DFT results

ZnAlON (Pmc21) by r2SCAN meta-GGA => calculated Eg 1.59 eV
Mg2PdZn (Cmcm) by r2SCAN meta-GGA => colour parameter L* 87, colour parameter a* 0.00, CIE b* 3, CIE 1976 a,b chroma 3
Y3AlTiS7 (P63) by r2SCAN meta-GGA => 4d orbital population per Y atom (occupied states) 1.7, 3p orbital population per Al atom (occupied states) 1.6, 3d orbital population per Ti atom (occupied states) 2.9, mean energy of the filled titanium 3d states measured from the valence band edge -2.22 eV, 3p orbital population per S atom (occupied states) 4.8, mean energy of the filled sulfur 3p states measured from the valence band edge -4.04 eV
Sr2NiPt2 (Immm) by r2SCAN meta-GGA => strontium 4d density of states at the Fermi energy per eV per strontium atom 0.21, nickel 3d density of states at the Fermi energy per eV per nickel atom 0.85, platinum 5d density of states at the Fermi energy per eV per platinum atom 0.25
In3Ga3Sn (R-3) by r2SCAN meta-GGA => interband part of Im ε(ω) at a photon energy of 3 eV 6.6, interband part of Im ε(ω) at a photon energy of 5 eV 1.6
Pd8Ge2Te (C2/m) by r2SCAN meta-GGA => density of states at the Fermi energy 0.33 per eV per atom
BaAgAuS2 (Cmme) by r2SCAN shifted to the HSE06 gap => static index of refraction (electronic only) 2.69, electronic contribution to the dielectric constant 7.22, n at 589 nm 2.97, double refraction at long wavelengths 0.212, optical birefringence at 589 nm 0.359, photon energy at which the direct absorption coefficient reaches 1 μm⁻¹ 2.29 eV
GaOBr (Pca21) by HSE06 hybrid DFT => calculated direct gap Eg^dir 3.30 eV, calculated E_gap with SO coupling 3.21 eV
Cu6GaSn (Pmm2) by r2SCAN meta-GGA => 5s orbital population per Sn atom (occupied states) 1.5, occupied Sn 5s band centre relative to EF -8.24 eV, 5p orbital population per Sn atom (occupied states) 3.4, occupied Sn 5p band centre relative to EF -4.15 eV
BaAg6Ga2 (P4/mmm) by r2SCAN meta-GGA => bare plasma frequency ωpl 5.03 eV, root-mean-square Fermi velocity 7.26 ×10⁵ m/s, ρ0λ product 15.4 ×10⁻¹⁶ Ω m², smallest principal plasma frequency 4.68 eV, plasma frequency along the direction where it is highest 5.65 eV, ρ × λ (best axis) 12.8 ×10⁻¹⁶ Ω m²
MgAl2Ge2 (P-3m1) by HSE06 hybrid DFT => calculated Eg 0.00 eV
LuScCoSi2 (C2/m) by r2SCAN meta-GGA => mean atomic volume 16.7 Å³/atom
Ba4TeSeAt2 (P2/m) by r2SCAN+rVV10 => mean atomic volume 42.0 Å³/atom
TlYSi2O6 (C2/c) by r2SCAN shifted to the HSE06 gap => refractive index for 589 nm light polarised at an angle of 26° to the a-axis 1.86, refractive index along the b axis at 589 nm 1.89, refractive index at 38° from [001] at a wavelength of 589 nm 1.92
La2FeRuSi2 (P-4m2) by r2SCAN meta-GGA => density of states at the Fermi energy 0.66 per eV per atom
La2SnF8 (C2/m) by r2SCAN meta-GGA => bulk/shear modulus ratio 2.34, longitudinal wave speed cL 4.47 km s⁻¹, transverse sound velocity 2.33 km s⁻¹, average sound velocity 2.61 km s⁻¹, T_Debye 320 K, minimum lattice contribution to the thermal conductivity 0.86 W m-1 K-1
K3CeBi3S8 (R-3m) by r2SCAN+rVV10 => electric field gradient Vzz at K -1.48 ×10²¹ V/m², asymmetry parameter η of the K EFG tensor 0.24, K NQCC (absolute value) 2.16 MHz, highest pure quadrupole resonance frequency of potassium 1.09 MHz, electric field gradient Vzz at Ce 6.29 ×10²¹ V/m², asymmetry parameter η of the Ce EFG tensor 0.00
Cu2CdSiS4 (I-42m) by r2SCAN meta-GGA => electron eff. mass (ab plane) 0.22 m_0, c-axis electron effective mass 0.26 m_0
Ca2Au3Al2 (Cmcm) by r2SCAN meta-GGA => calculated E_gap with SO coupling 0.00 eV
C16H12BrN (C2) by r2SCAN+rVV10 => electric field gradient Vzz at N -7.57 ×10²¹ V/m², asymmetry parameter η of the N EFG tensor 0.23, N NQCC (absolute value) 3.74 MHz, highest pure quadrupole resonance frequency of nitrogen 3.02 MHz, electric field gradient Vzz at Br 74.2 ×10²¹ V/m², asymmetry parameter η of the Br EFG tensor 0.06
Mn2TaSe6 (C2/m) by r2SCAN+rVV10 => mean atoms-in-molecules (AIM) basin volume for Mn 10.4 Å^3, mean atoms-in-molecules (AIM) basin volume for Ta 13.2 Å^3, mean atoms-in-molecules (AIM) basin volume for Se 27.2 Å^3
C13H14OS (P-1) by r2SCAN+rVV10 => mean atomic volume 9.1 Å³/atom
Sr6CaZr(BO3)6 (R-3) by r2SCAN meta-GGA => bulk modulus under hydrostatic loading 65.1 GPa
La2MgNi2 (P4/mbm) by r2SCAN meta-GGA => mean atomic volume 22.6 Å³/atom